{"formula": "(110) Fe3Co2Al surface", "sg": "P4/mmm", "case": "3.9 Å thick film", "xc": "MACE-MPA-0 (machine-learned potential)", "surface formation energy [J/m^2]": 1.99}
{"formula": "(010) ordered NiGe0.5Si0.5 surface", "sg": "Pmc21", "case": "5.6 Å thick film", "xc": "LDA", "density of states N(E) averaged over approximately EF ± 0.2 eV [states/eV per atom]": 0.653}
{"formula": "(11-20) Si3C surface", "sg": "R3m", "case": "6.6 Å thick film", "xc": "GGA-PBEsol", "surface formation energy [J/m^2]": 1.13}
{"formula": "Hf3WC4", "sg": "R-3m", "case": "neutral C vacancy (next to 6 Hf), 32-atom cell, from the pure elements", "xc": "GGA-PBE", "formation energy E_f [eV]": 1.56}
{"formula": "ordered Al0.5Ga1.5O3", "sg": "Cm", "xc": "SevenNet-0 (machine-learned potential)", "highest Γ-point phonon frequency of the simulation cell [cm^-1]": 722.0, "mixing enthalpy with respect to C2/m Ga2O3 and C2/m Al2O3 [meV/atom]": -2.415}
{"formula": "Ta3NbO10", "sg": "Amm2", "case": "neutral O vacancy (site 1 of 6), 28-atom cell", "xc": "GGA-PBE", "calculated widest band gap in the vicinity of the Fermi level [eV]": 1.613, "calculated energy gap between occupied and unoccupied states [eV]": 0.715}
{"formula": "ZnBi2Se4", "sg": "R-3m", "case": "sheet, 2 layers", "xc": "PBE+D3(BJ)", "nearest-neighbor distance averaged over all atoms [angstrom]": 2.777, "geometric thickness (center to center of the outermost atoms) [angstrom]": 22.53, "mean layer spacing [angstrom]": 12.55}
{"formula": "ordered Mg0.2Cd0.2Zn0.6S", "sg": "R3m", "xc": "GGA-PBEsol", "single-crystal elastic constant C13 [GPa]": 45.69, "single-crystal elastic constant C33 [GPa]": 128.2, "single-crystal elastic constant C44 [GPa]": 20.72}
{"formula": "ordered K0.5Li0.5BiO3", "sg": "R32", "xc": "r²SCAN", "harmonic mean of the directional hole effective masses [m0]": 2.802}
{"formula": "1T-rhodium ditelluride", "xc": "GGA-PBE", "density of states N(E) averaged over approximately EF ± 0.2 eV [states/eV per atom]": 0.531, "Fermi-surface average of vF [10⁵ m/s]": 6.484}
{"formula": "(11-20) InGaAlAs3 surface", "sg": "P3m1", "case": "6.2 Å thick film", "xc": "HSE", "electron affinity (EA) [eV]": 4.51}
{"formula": "ordered Sn0.25Ge0.75", "sg": "P63mc", "case": "neutral Ge_Sn defect, supercell size: 32 atoms, chemical potential limit: Sn-rich", "xc": "revPBE", "remark": "doubtful: it includes the strain energy of another functional's geometry", "formation energy E_f [eV]": -0.32}